Computed values

r²SCAN on HSE06 geometries run on m-hafnium dioxide, W-Ca pair (W(Hf)–Ca(Hf)), charge -2, spin 1, about C1 symmetry, nucleus: Hf with 7 O at 2.04 to 2.24 Å, 3.4 Å from the atom with the most spin (remark: hardly checked against measurements for such a metal; the isotropic part lacks core polarization) finished: Hf-177 isotropic HFCC = 7.92 MHz, ¹⁷⁷Hf dipolar HFC A_dip (A∥ = A_iso + 2A_dip) = 0.21 MHz